Compound & Symmetry & Method & Remark & Result \\
\hline
Ca2Ag2CuNi7 & Pm & SevenNet-0 (machine-learned potential) & - & shear modulus (Hill average) 40.18 GPa; Young's modulus (Hill average) 107.4 GPa; highest zone-centre vibration of the computed cell 261.8 cm⁻¹; energy of mixing from CaAgCu4 and CaAgNi4 in the F-43m structure -0.891 meV/atom; Poisson's ratio (Hill average) 0.337; longitudinal speed of sound in a polycrystal 4.692 km/s \\
tetragonal Ag-Al compound Ag$_{5}$Al$_{4}$ & I4/mmm & PET-OMat-S (machine-learned potential) & - & shear modulus (Hill average) 23.90 GPa; Young's modulus (Hill average) 65.79 GPa; elastic constant C11 115.8 GPa; elastic constant C12 76.74 GPa; elastic constant C13 75.33 GPa; elastic constant C33 114.0 GPa \\
Ag2BiAlS4 & Pmn21 & MACE-MPA-0 (machine-learned potential) & - & shear modulus (Hill average) 6.97 GPa; Young's modulus (Hill average) 19.54 GPa; Poisson's ratio (Hill average) 0.402 \\
tetragonal Pd-Pt-Pb compound Pd$_{5}$PtPb$_{14}$ & I4mm & PET-OMAD-S (machine-learned potential) & - & shear modulus (Hill average) 12.40 GPa; Young's modulus (Hill average) 34.98 GPa; highest zone-centre vibration of the computed cell 126.2 cm⁻¹; Poisson's ratio (Hill average) 0.411; longitudinal speed of sound in a polycrystal 2.592 km/s; transverse speed of sound in a polycrystal 1.007 km/s \\
monoclinic Cd$_{3}$MgSSeTe$_{4}$Zn$_{2}$ & Cm & MACE-MPA-0 (machine-learned potential) & - & shear modulus (Hill average) 15.00 GPa; Young's modulus (Hill average) 40.09 GPa; highest zone-centre vibration of the computed cell 252.7 cm⁻¹; energy of mixing from Mg3Cd3SeSTe4 and Zn3Cd3SeSTe4 in the Cm structure 5.799 meV/atom; Poisson's ratio (Hill average) 0.337; longitudinal speed of sound in a polycrystal 3.501 km/s \\
hexagonal C$_{3}$Hf$_{2}$SiW$_{2}$ & P6$_{3}$/mmc & MACE-MPA-0 (machine-learned potential) & - & shear modulus (Hill average) 115.2 GPa; Young's modulus (Hill average) 298.7 GPa; elastic constant C11 376.5 GPa; elastic constant C12 189.2 GPa; elastic constant C13 175.9 GPa; elastic constant C33 372.6 GPa \\
tetragonal Mo-Fe-Pt compound MoFe$_{2}$Pt$_{3}$ & P4/mmm & EAM (force field) & - & shear modulus (Hill average) 49.65 GPa; Young's modulus (Hill average) 137.7 GPa; elastic constant C11 322.7 GPa; elastic constant C12 131.4 GPa; elastic constant C13 185.1 GPa; elastic constant C33 204.4 GPa \\
rhombohedral Ti-Co-Al compound TiCoAl$_{2}$ & R3m & EAM (force field) & doubtful: it relaxed to a cell whose proportions differ from the given one's by over 8% & shear modulus (Hill average) 38.14 GPa; Young's modulus (Hill average) 100.4 GPa; elastic constant C11 159.9 GPa; elastic constant C12 73.02 GPa; elastic constant C13 53.00 GPa; elastic constant C33 144.2 GPa \\